Computed values

## Mn3Ge2 (#166)
r2SCAN results
mean atomic volume: 15.1 Å3/atom

## ordered Sn0.25Ge0.75 (#115)
PBEsol results
mean atomic volume: 25.7 Å3/atom

## Sn2PtRb (#63)
r2SCAN+rVV10 results
mean atomic volume: 28.4 Å3/atom

## FePd2Se2 (Ibam)
r2SCAN results
mean atomic volume: 16.7 Å3/atom